Computed values

According to r2SCAN+D4, trigonal PtHf2Se4S2 (#156) (temperature: 300) has a vdW-corrected r2SCAN phonon thermal conductivity κ_ph in the direction of best heat conduction at 300 K of 23.8 W/(m K), a smallest principal value of the lattice thermal conductivity tensor at 300 K from the Boltzmann transport equation with r²SCAN of 0.57 W/(m K), a κ_L,max/κ_L,min (r2SCAN+vdW, 300 K) of 42.0, a direction-averaged phonon thermal conductivity of the isotopically pure crystal at 300 K from the Boltzmann transport equation with r2SCAN of 16.48 W/(m K), a mean relative phonon linewidth at 300 K (dispersion-corrected r2SCAN) of 1.9 % and a wave-like tunneling fraction of the lattice thermal conductivity at 300 K from the Boltzmann transport equation with r2SCAN of 1 %.
According to r2SCAN+rVV10, trigonal Y2MgCBr4 (#164) (temperature: 300) has a vdW-corrected r2SCAN phonon thermal conductivity κ_ph in the direction of best heat conduction at 300 K of 7.8 W/(m K), a direction-averaged phonon thermal conductivity of the isotopically pure crystal at 300 K from the Boltzmann transport equation with r2SCAN of 5.48 W/(m K) and a phonon mean free path at 50% cumulative lattice thermal conductivity at 300 K (BTE, r2SCAN) of 23.4 nm.
According to r2SCAN+rVV10, trigonal MgGa2As2S4 (#164) (temperature: 300) has a vdW-corrected r2SCAN phonon thermal conductivity κ_ph in the direction of best heat conduction at 300 K of 27.6 W/(m K), a direction-averaged phonon thermal conductivity of the isotopically pure crystal at 300 K from the Boltzmann transport equation with r2SCAN of 19.01 W/(m K), a Γ_4ph/Γ_total of heat-carrying phonons at 300 K (r2SCAN, BTE) of 12 %, a phonon mean free path at 50% cumulative lattice thermal conductivity at 300 K (BTE, r2SCAN) of 77.8 nm, a lattice thermal conductivity κ_a at 300 K from r2SCAN BTE calculations of 27.57 W/(m K) and a r2SCAN lattice thermal conductivity κ_L in the b direction at 300 K from the phonon Boltzmann equation of 27.57 W/(m K).
At the r2SCAN+rVV10 level, TmOBr (R-3m) (temperature: 300) shows a vdW-corrected r2SCAN phonon thermal conductivity κ_ph in the direction of best heat conduction at 300 K of 17.6 W/(m K), a direction-averaged phonon thermal conductivity of the isotopically pure crystal at 300 K from the Boltzmann transport equation with r2SCAN of 12.50 W/(m K), a Γ_4ph/Γ_total of heat-carrying phonons at 300 K (r2SCAN, BTE) of 7 %, a phonon mean free path at 50% cumulative lattice thermal conductivity at 300 K (BTE, r2SCAN) of 45.0 nm, a lattice thermal conductivity κ_a at 300 K from r2SCAN BTE calculations of 17.58 W/(m K) and a r2SCAN lattice thermal conductivity κ_L in the b direction at 300 K from the phonon Boltzmann equation of 17.58 W/(m K).
According to r2SCAN+D4, 1T-hafnium diselenide has a vdW-corrected r2SCAN phonon thermal conductivity κ_ph in the direction of best heat conduction at 300 K of 11.5 W/(m K) and a Γ_4ph/Γ_total of heat-carrying phonons at 300 K (r2SCAN, BTE) of 6 %.
According to r2SCAN+rVV10, ScSiTe3 (R-3) (temperature: 300) has a vdW-corrected r2SCAN phonon thermal conductivity κ_ph in the direction of best heat conduction at 300 K of 6.7 W/(m K), a direction-averaged phonon thermal conductivity of the isotopically pure crystal at 300 K from the Boltzmann transport equation with r2SCAN of 4.99 W/(m K), a Γ_4ph/Γ_total of heat-carrying phonons at 300 K (r2SCAN, BTE) of 6 % and a phonon mean free path at 50% cumulative lattice thermal conductivity at 300 K (BTE, r2SCAN) of 65.1 nm.
According to r2SCAN+rVV10, orthorhombic NbS2Cl2 (#64) (temperature: 300) has a vdW-corrected r2SCAN phonon thermal conductivity κ_ph in the direction of best heat conduction at 300 K of 11.7 W/(m K), a direction-averaged phonon thermal conductivity of the isotopically pure crystal at 300 K from the Boltzmann transport equation with r2SCAN of 7.04 W/(m K), a Γ_4ph/Γ_total of heat-carrying phonons at 300 K (r2SCAN, BTE) of 5 % and a phonon mean free path at 50% cumulative lattice thermal conductivity at 300 K (BTE, r2SCAN) of 55.7 nm.
According to r2SCAN+D4, rhombohedral hafnium disulphide (HfS2) (#166) (temperature: 300) has a vdW-corrected r2SCAN phonon thermal conductivity κ_ph in the direction of best heat conduction at 300 K of 17.9 W/(m K), a smallest principal value of the lattice thermal conductivity tensor at 300 K from the Boltzmann transport equation with r²SCAN of 1.51 W/(m K), a κ_L,max/κ_L,min (r2SCAN+vdW, 300 K) of 11.9, a direction-averaged phonon thermal conductivity of the isotopically pure crystal at 300 K from the Boltzmann transport equation with r2SCAN of 12.50 W/(m K), an average phonon linewidth-to-frequency ratio at 300 K from the Boltzmann transport equation with r2SCAN of 3.3 % and a phonon mean free path at 50% cumulative lattice thermal conductivity at 300 K (BTE, r2SCAN) of 76.4 nm.
At the r2SCAN+rVV10 level, orthorhombic palladium phosphide sulfide (PdPS) (#60) (temperature: 300) shows a vdW-corrected r2SCAN phonon thermal conductivity κ_ph in the direction of best heat conduction at 300 K of 33.4 W/(m K), a direction-averaged phonon thermal conductivity of the isotopically pure crystal at 300 K from the Boltzmann transport equation with r2SCAN of 22.84 W/(m K), a Γ_4ph/Γ_total of heat-carrying phonons at 300 K (r2SCAN, BTE) of 6 % and a phonon mean free path at 50% cumulative lattice thermal conductivity at 300 K (BTE, r2SCAN) of 172.5 nm.
According to r2SCAN+rVV10, rhombohedral samarium oxychloride (SmOCl) (#166) (temperature: 300) has a vdW-corrected r2SCAN phonon thermal conductivity κ_ph in the direction of best heat conduction at 300 K of 17.6 W/(m K), a direction-averaged phonon thermal conductivity of the isotopically pure crystal at 300 K from the Boltzmann transport equation with r2SCAN of 12.71 W/(m K), a Γ_4ph/Γ_total of heat-carrying phonons at 300 K (r2SCAN, BTE) of 4 % and a phonon mean free path at 50% cumulative lattice thermal conductivity at 300 K (BTE, r2SCAN) of 47.2 nm.
According to r2SCAN+rVV10, SmSI (Pmmn) (temperature: 300) has a vdW-corrected r2SCAN phonon thermal conductivity κ_ph in the direction of best heat conduction at 300 K of 2.4 W/(m K), a direction-averaged phonon thermal conductivity of the isotopically pure crystal at 300 K from the Boltzmann transport equation with r2SCAN of 1.77 W/(m K), a Γ_4ph/Γ_total of heat-carrying phonons at 300 K (r2SCAN, BTE) of 28 % and a phonon mean free path at 50% cumulative lattice thermal conductivity at 300 K (BTE, r2SCAN) of 7.1 nm.
According to r2SCAN+D4, rhombohedral LaGaGeI (#166) (temperature: 300) has a vdW-corrected r2SCAN phonon thermal conductivity κ_ph in the direction of best heat conduction at 300 K of 6.2 W/(m K), a smallest principal value of the lattice thermal conductivity tensor at 300 K from the Boltzmann transport equation with r²SCAN of 0.72 W/(m K), a κ_L,max/κ_L,min (r2SCAN+vdW, 300 K) of 8.6, a direction-averaged phonon thermal conductivity of the isotopically pure crystal at 300 K from the Boltzmann transport equation with r2SCAN of 4.42 W/(m K), a mean relative phonon linewidth at 300 K (dispersion-corrected r2SCAN) of 1.2 % and a wave-like tunneling fraction of the lattice thermal conductivity at 300 K from the Boltzmann transport equation with r2SCAN of 2 %.
At the r2SCAN+D4 level, La2GeI2 (R-3m) (temperature: 300) shows a vdW-corrected r2SCAN phonon thermal conductivity κ_ph in the direction of best heat conduction at 300 K of 4.6 W/(m K), a smallest principal value of the lattice thermal conductivity tensor at 300 K from the Boltzmann transport equation with r²SCAN of 0.58 W/(m K), a κ_L,max/κ_L,min (r2SCAN+vdW, 300 K) of 7.9, a direction-averaged phonon thermal conductivity of the isotopically pure crystal at 300 K from the Boltzmann transport equation with r2SCAN of 3.28 W/(m K), an average phonon linewidth-to-frequency ratio at 300 K from the Boltzmann transport equation with r2SCAN of 1.3 % and a phonon mean free path at 50% cumulative lattice thermal conductivity at 300 K (BTE, r2SCAN) of 38.7 nm.
According to r2SCAN+rVV10, rhombohedral lutetium oxyiodide (LuOI) (#166) (temperature: 300) has a vdW-corrected r2SCAN phonon thermal conductivity κ_ph in the direction of best heat conduction at 300 K of 13.2 W/(m K), a direction-averaged phonon thermal conductivity of the isotopically pure crystal at 300 K from the Boltzmann transport equation with r2SCAN of 9.22 W/(m K), a Γ_4ph/Γ_total of heat-carrying phonons at 300 K (r2SCAN, BTE) of 7 % and a phonon mean free path at 50% cumulative lattice thermal conductivity at 300 K (BTE, r2SCAN) of 39.6 nm.